formula	space group	functional	result
NbPdGe	P63mc	LDA	density of states within about 0.2 eV of the Fermi level 0.716 states/eV per atom
HfRe	No. 221	GGA-PBEsol	density of states within about 0.2 eV of the Fermi level 0.701 states/eV per atom; mean Fermi velocity 7.002 10⁵ m/s; shear modulus (Hill average) 86.76 GPa; Young's modulus (Hill average) 230.3 GPa; elastic constant C11 346.6 GPa; elastic constant C12 160.0 GPa